compound, system, theory, remark, shortest O–Hf bond length [Å], largest bonded O–Hf distance [Å], d(O–Mo_ads) [Å]
hydroxyl-covered monoclinic HfO2(001) with a bridging OH density of 7.6 × 10¹⁴ cm⁻², "surface O atom (bonded to 2 Hf, and to Mo of the adsorbate; 0.2 Å below the adsorbate-free surface's top heavy atom) beside the adsorbed product of the step O-H* + MoO2Cl2 → O-MoO2Cl* + HCl, surface coverage 0.95 nm⁻²", r2SCAN+rVV10, the product may have lower forms, 2.07, 2.17, 1.98